Calculated properties

| crystal | symmetry | case | method | remark | result |
|---|---|---|---|---|---|
| c-boron nitride | - | B-site Hf, 1E20 defects/cc, defect charge +1, free-carrier scattering off | PBEsol (partly with r2SCAN force constants) + T-matrix and Boltzmann transport | the same calculation in r2SCAN missed its lab check on dopants that give free carriers; the defect's scattering is probably a little low; from a small supercell, whose images affect the defect strongly | average rate of phonon scattering by defects at 3 THz 130 ns⁻¹; average rate of phonon scattering by defects at 4 THz 420 ns⁻¹; average rate of phonon scattering by defects at 6 THz 54 ns⁻¹; average rate of phonon scattering by defects at 8 THz 59 ns⁻¹; average rate of phonon scattering by defects at 12 THz 110 ns⁻¹; average rate of phonon scattering by defects at 16 THz 120 ns⁻¹ |
| zinc-blende GeSi | F-43m | Cr on Si's site, ordered model, neutral, 2 unpaired electrons, 1e20 defects/cm³ | HSE06 (partly with r2SCAN force constants) + T-matrix and Boltzmann transport | the same calculation in r2SCAN missed its lab check; leaves out scattering by the defect's spin or reorientation; from a small supercell, whose images affect the defect strongly; the real, disordered material conducts heat much less well | average rate of phonon scattering by defects at 0.5 THz 0.034 ns⁻¹; average rate of phonon scattering by defects at 1 THz 0.63 ns⁻¹; average rate of phonon scattering by defects at 1.5 THz 5.3 ns⁻¹; average rate of phonon scattering by defects at 2 THz 180 ns⁻¹; average rate of phonon scattering by defects at 3 THz 97 ns⁻¹; average rate of phonon scattering by defects at 4 THz 76 ns⁻¹ |
| wurtzite GaN | P63mc | Cl on N's site, charge +2, no free-carrier scattering, 1e20 defects/cm³ | r2SCAN + T-matrix and Boltzmann transport | this method missed its lab check on dopants that give free carriers; the defect's scattering is probably a little low | average rate of phonon scattering by defects at 1 THz 0.060 ns⁻¹; average rate of phonon scattering by defects at 1.5 THz 0.35 ns⁻¹; average rate of phonon scattering by defects at 2 THz 1.5 ns⁻¹; average rate of phonon scattering by defects at 3 THz 47 ns⁻¹; average rate of phonon scattering by defects at 4 THz 92 ns⁻¹; average rate of phonon scattering by defects at 6 THz 71 ns⁻¹ |
| 3C-silicon carbide | - | C-site Au, 1E20 defects/cc, defect charge +3, free-carrier scattering off | HSE06 (partly with r2SCAN force constants) + T-matrix and Boltzmann transport | the same calculation in r2SCAN missed its lab check on dopants that give free carriers; the defect's scattering is probably a little low; from a small supercell, whose images affect the defect strongly | average rate of phonon scattering by defects at 2 THz 150 ns⁻¹; average rate of phonon scattering by defects at 3 THz 35 ns⁻¹; average rate of phonon scattering by defects at 4 THz 19 ns⁻¹; average rate of phonon scattering by defects at 6 THz 37 ns⁻¹; average rate of phonon scattering by defects at 8 THz 120 ns⁻¹; average rate of phonon scattering by defects at 12 THz 140 ns⁻¹ |